According to HSE06 hybrid DFT, Y5AuSe4 in I4/m has a near-Fermi-level density of states (DOS, window half-width ≈ 0.2 eV) of 0.254 states/eV per atom.
At the HISS+SOC level, a rhombohedral CaLa2P(11-20) slab in R-3m (film thickness 4.0 Å) shows a near-Fermi-level density of states (DOS, window half-width ≈ 0.2 eV) of 0.971 states/eV per atom.
At the WC level, the (111) surface of Ca6Mg2N in Fm-3m (17.7 Å film) shows a near-Fermi-level density of states (DOS, window half-width ≈ 0.2 eV) of 0.899 states/eV per atom.
At the r²SCAN+SOC level, a cubic LaAgZn2(110) slab in Fm-3m (film thickness 4.8 Å) shows a near-Fermi-level density of states (DOS, window half-width ≈ 0.2 eV) of 0.551 states/eV per atom.
At the r2SCAN meta-GGA level, a tetragonal TiNb2Ru3(110) slab in P4/mmm (film thickness 10.7 Å) shows a near-Fermi-level density of states (DOS, window half-width ≈ 0.2 eV) of 0.803 states/eV per atom.
According to DFT (PBEsol), the (100) surface of Pd2AuAg2In2 in C2/m (9.1 Å film) has a near-Fermi-level density of states (DOS, window half-width ≈ 0.2 eV) of 0.390 states/eV per atom.
According to DFT (PBEsol), the (11-20) surface of MgZnIn in P-6m2 (13.9 Å film) has a near-Fermi-level density of states (DOS, window half-width ≈ 0.2 eV) of 0.400 states/eV per atom.
According to r2SCAN meta-GGA, rhombohedral MgZr3Rh4 in R-3m has a near-Fermi-level density of states (DOS, window half-width ≈ 0.2 eV) of 0.773 states/eV per atom.
According to rVV10, a two-dimensional crystal of monoclinic VPtS4 in C2/m (number of layers: 2) has a near-Fermi-level density of states (DOS, window half-width ≈ 0.2 eV) of 0.282 states/eV per atom, a spin polarisation in the vicinity of the Fermi level of 72.91 % and a largest local magnetic moment (spin contribution) of 1.000 μ_B.
At the vdW-DF3-opt2 level, a monoclinic Ti3CuAl2(001) slab in P2/m (film thickness 6.8 Å) shows a near-Fermi-level density of states (DOS, window half-width ≈ 0.2 eV) of 1.242 states/eV per atom.
According to DFT-LDA, an orthorhombic V4NiGa(010) slab in Cmmm (film thickness 12.4 Å) has a near-Fermi-level density of states (DOS, window half-width ≈ 0.2 eV) of 1.198 states/eV per atom.
According to HSE06 hybrid DFT, rhombohedral CaIrGaAl in R3m has a near-Fermi-level density of states (DOS, window half-width ≈ 0.2 eV) of 0.298 states/eV per atom and a Fermi-surface average of vF of 7.151 10⁵ m/s.